Computed values

## Ni in hcp Co at 700 K
r²SCAN results
free energy change per solute atom on segregation from the bulk to grain boundaries: -0.042 eV
solute segregation energy at the strongest trapping site: 0.000 eV
misfit volume ΔV: -0.003 Å³

## Au in Pd at 800 K
r²SCAN results
free energy change per solute atom on segregation from the bulk to grain boundaries: -0.109 eV
solute segregation energy at the strongest trapping site: -0.222 eV
misfit volume ΔV: 2.551 Å³

## Al(K) alloy at 850 K
r²SCAN results
free energy change per solute atom on segregation from the bulk to grain boundaries: -1.717 eV
solute segregation energy at the strongest trapping site: -2.531 eV
misfit volume ΔV: 22.174 Å³

## Ir(Zn) alloy at 900 K
r²SCAN results
free energy change per solute atom on segregation from the bulk to grain boundaries: -0.262 eV
solute segregation energy at the strongest trapping site: -0.482 eV
misfit volume ΔV: -0.582 Å³

## Hg in Ta at 450 K
r²SCAN results
free energy change per solute atom on segregation from the bulk to grain boundaries: -0.387 eV
solute segregation energy at the strongest trapping site: -0.313 eV
misfit volume ΔV: 1.089 Å³

## Se-doped hcp-Co at 600 K
r²SCAN results
free energy change per solute atom on segregation from the bulk to grain boundaries: -0.276 eV
solute segregation energy at the strongest trapping site: -0.397 eV
misfit volume ΔV: 5.362 Å³

## Ag(Ir) alloy at 550 K
r²SCAN results
free energy change per solute atom on segregation from the bulk to grain boundaries: 0.001 eV
solute segregation energy at the strongest trapping site: -0.012 eV
misfit volume ΔV: -4.497 Å³

## Co(W) alloy at 800 K
r²SCAN results
free energy change per solute atom on segregation from the bulk to grain boundaries: -0.334 eV
solute segregation energy at the strongest trapping site: -0.733 eV
misfit volume ΔV: 4.712 Å³

## As in Mo at 700 K
r²SCAN results
free energy change per solute atom on segregation from the bulk to grain boundaries: -1.160 eV
solute segregation energy at the strongest trapping site: -1.666 eV
misfit volume ΔV: -1.604 Å³

## Cu(Ge) alloy at 750 K
r²SCAN results
free energy change per solute atom on segregation from the bulk to grain boundaries: -0.381 eV
solute segregation energy at the strongest trapping site: -0.565 eV
misfit volume ΔV: 3.679 Å³

## La in Ag at 500 K
r²SCAN results
free energy change per solute atom on segregation from the bulk to grain boundaries: -0.952 eV
solute segregation energy at the strongest trapping site: -1.131 eV
misfit volume ΔV: 19.219 Å³